formula & space group & system & observed & method & remark & result \\
\hline
orthorhombic Hf$_{2}$ZrO$_{6}$ & Immm & - & - & r2SCAN & - & lattice constant a 3.573 Å; lattice constant b 5.053 Å; lattice constant c 10.72 Å; density 9.339 g/cm³; mean distance to the nearest neighbour 2.181 Å \\
rhombohedral V$_{3}$MoO$_{6}$ & R3 & +1.6% biaxial strain in the (0001) plane & - & r2SCAN & doubtful & lattice constant a 5.054 Å; lattice constant c 14.14 Å; density 5.493 g/cm³; mean distance to the nearest neighbour 1.982 Å; shortest distance from O to its first shell of neighbours 1.960 Å; longest distance from O to its first shell of neighbours 2.127 Å \\
yavapaiite-type BaGeP$_{2}$O$_{8}$ & - & -1% uniaxial strain along [100] & - & PBEsol & - & lattice constant a 7.911 Å; lattice constant b 5.111 Å; lattice constant c 7.730 Å; density 4.266 g/cm³; mean distance to the nearest neighbour 1.666 Å; shortest distance from P to its first shell of neighbours 1.522 Å \\
Sn4C3Ge & P3m1 & +1.5% biaxial strain in the (11-20) plane & - & PBEsol & - & lattice constant a 3.699 Å; lattice constant c 12.87 Å; density 6.434 g/cm³; mean distance to the nearest neighbour 2.256 Å; shortest distance from C to its first shell of neighbours 2.201 Å; longest distance from C to its first shell of neighbours 2.246 Å \\
orthorhombic Ga$_{2}$AlAs$_{3}$ & Imm2 & +2% biaxial strain in the (001) plane & - & PBEsol & - & lattice constant a 4.091 Å; lattice constant b 12.27 Å; lattice constant c 5.557 Å; density 4.659 g/cm³; mean distance to the nearest neighbour 2.469 Å; shortest distance from As to its first shell of neighbours 2.468 Å \\
tetragonal HfZrO$_{4}$ & P$\bar{4}$m2 & at 6 GPa & - & PBEsol & - & lattice constant a 3.540 Å; lattice constant c 5.089 Å; density 8.690 g/cm³; mean distance to the nearest neighbour 2.060 Å; shortest distance from O to its first shell of neighbours 2.055 Å; longest distance from O to its first shell of neighbours 2.065 Å \\
cubic Sr$_{4}$V$_{6}$O$_{13}$ & I$\bar{4}$3m & - & - & PBE+U & - & lattice constant a 9.558 Å \\
monoclinic HfTaNb$_{2}$C$_{4}$ & C2/m & - & - & PBEsol & - & lattice constant a 10.52 Å; lattice constant b 3.168 Å; lattice constant c 5.489 Å; density 10.94 g/cm³; mean distance to the nearest neighbour 2.226 Å; β of the conventional cell 100.0 ° \\
hexagonal Gd$_{9}$W$_{3}$MoP & P6$_{3}$/mmc & - & - & PBE+U & - & lattice constant a 9.428 Å; lattice constant c 9.345 Å \\
GeSSe & - & 2D sheet & - & PBEsol & - & lattice constant a 3.479 Å; mean distance to the nearest neighbour 2.463 Å; height between the outermost atoms 2.899 Å; shortest distance from Ge to its first shell of neighbours 2.434 Å; longest distance from Ge to its first shell of neighbours 2.522 Å \\
cubic BaFBr & F$\bar{4}$3m & at 4 GPa & BaFBr (P4/nmm) at ambient pressure: density 4.96 g/cm³ (291 K) & LDA & - & lattice constant a 6.803 Å; density 4.983 g/cm³; mean distance to the nearest neighbour 2.946 Å; mean distance from the Br site to its 4 nearest neighbours 2.946 Å \\
tetragonal Ta$_{5}$Si$_{3}$ & - & - & a = 9.862, c = 5.05 Å (W5Si3 type (D8m)), density 13.06 g/cm³ (X-ray) & r2SCAN & - & lattice constant a 6.530 Å; lattice constant c 11.87 Å; density 12.98 g/cm³; mean distance to the nearest neighbour 2.558 Å; shortest distance from Si to its first shell of neighbours 2.393 Å; longest distance from Si to its first shell of neighbours 2.968 Å \\
tetragonal WO$_{3}$ & P$\bar{4}$2$_{1}$m & - & WO3 (monoclinic, P21/c): density 7.2 g/cm³ & r2SCAN & - & lattice constant a 7.593 Å; lattice constant c 3.891 Å; density 6.864 g/cm³; mean distance to the nearest neighbour 1.798 Å; shortest distance from O to its first shell of neighbours 1.776 Å; longest distance from O to its first shell of neighbours 2.011 Å \\
rhombohedral VCr$_{3}$O$_{6}$ & R3 & - & - & PBE+U & - & lattice constant a 5.082 Å; lattice constant c 13.92 Å \\
monoclinic Hf$_{2}$Sn$_{2}$S$_{7}$Te & Cm & at 4 GPa & - & r2SCAN & - & lattice constant a 12.58 Å; lattice constant b 7.275 Å; lattice constant c 7.220 Å; density 5.742 g/cm³; mean distance to the nearest neighbour 2.538 Å; shortest distance from Te to its first shell of neighbours 2.795 Å \\
W$_{2}$MoS$_{6}$ & - & 2D sheet & - & PBEsol & - & lattice constant a 3.143 Å; lattice constant b 16.33 Å; mean distance to the nearest neighbour 2.395 Å; height between the outermost atoms 3.135 Å \\